[r2SCAN+rVV10] Cu2GeSSe2 (Cmc21, no. 36) (remark: doubtful: it includes the strain energy of another functional's geometry): enthalpy of formation = -0.3 eV/atom
[DFT (PBEsol)] MgSnF6 (P-31c, no. 163): strong optical absorption onset E_onset at 10 μm⁻¹ = 6.013 eV, reflectance (589 nm) = 3.804 %, n(589 nm) = 1.485, optical extinction coefficient at a wavelength of 589 nm = 0.000, n(193 nm) = 1.701, optical extinction coefficient at a wavelength of 193 nm = 0.237
[DFT (PBEsol)] PuPd2Si2 (I4/mmm, no. 139): mean density of states in a window of roughly ±0.4 eV centred on EF = 1.683 states/eV per atom
[DFT (r2SCAN)] MgLaIrGe2 (I-4m2, no. 119), +1.2% axial strain in the [001] direction: average Poisson strain = -0.354 %
[DFT (r2SCAN)] CaY2ZrO6 (R3, no. 146), applied [0001]–[11-20] shear of +6.75% (remark: doubtful): mh* (harmonic average over directions) = 2.617 m₀
[DFT (r2SCAN)] W4CoAl3 (Cm, no. 8): atomic volume = 15 A^3/atom
[PBEsol+U] Zn2CrAl3O8 (R-3m): largest atomic spin magnetic moment = 2.705 μ_B
[DFT (PBEsol)] InGaMgO4 (R3m, no. 160), -1.6% (0001) biaxial strain: calculated lowest direct bandgap = 2.343 eV